{"formula": "SiSb4Te7", "sg": "P-3m1", "xc": "DFT (r2SCAN)", "remark": "doubtful: the gap is so narrow that the bands may be inverted", "me* [m0]": 0.11}
{"formula": "Bi2Se3O10", "sg": "C2/c", "xc": "DFT (r2SCAN)", "me* [m0]": 1.28}
{"formula": "C6H8FNTe2", "sg": "P41", "xc": "rVV10", "remark": "doubtful", "me* [m0]": 1.60}
{"formula": "CH7N7O4", "sg": "Pc", "case": "+0.75% biaxial strain parallel to (001)", "xc": "rVV10", "remark": "doubtful", "me* [m0]": 6.38}
{"formula": "HZn2PS5", "sg": "P-1", "xc": "DFT (r2SCAN)", "me* [m0]": 1.34}
{"formula": "Cd6Zn4SeSTe8", "sg": "P1", "case": "-0.5% biaxial strain parallel to (001)", "xc": "DFT (PBEsol)", "me* [m0]": 0.07}
{"formula": "Ag3ClI2", "sg": "Imm2", "xc": "TASK", "me* [m0]": 0.29}
{"formula": "PtF4", "sg": "I41md", "case": "uniaxial [110] strain of +1.5%", "xc": "BLYP", "remark": "doubtful: the cells may differ in a second way, such as a distortion that only some of them made, so their differences needn't come from the stated change", "me* [m0]": 4.47}